| compound | functional | remark | result |
|---|---|---|---|
| the reaction HN(CH3)2* → CH3NHCH2* + H* on Ru(10-11) | harmonic transition-state theory on r²SCAN+rVV10//rev-vdW-DF2 | the same calculation in rev-vdW-DF2 missed its lab check on barriers | log10 k_fwd (s⁻¹) at 200 °C 7.9; log10 k_fwd (s⁻¹) at 300 °C 8.7; log10 k_fwd (s⁻¹) at 400 °C 9.2; log10 of the site-normalized backward rate constant in s⁻¹ at unit coverages, 300 °C 2.9; log10 of the probability of reaction per surface impingement from the gas at 300 °C 0.0 |
| Mo(CH2CHCH2)(CO)2(a) → Mo(CO)2(a) + CH2CHCH2(a) on the molybdenum (321) surface | harmonic transition-state theory on rev-vdW-DF2 | this method missed its lab check on barriers; the barrier may be far too high, as the path may not begin at the reactant's lowest pose; DFT didn't follow the whole path | log10 k_fwd (s⁻¹) at 200 °C 3.6; log10 k_fwd (s⁻¹) at 300 °C 5.2; log10 k_fwd (s⁻¹) at 400 °C 6.4; log10 of the site-normalized backward rate constant in s⁻¹ at unit coverages, 300 °C 3.4 |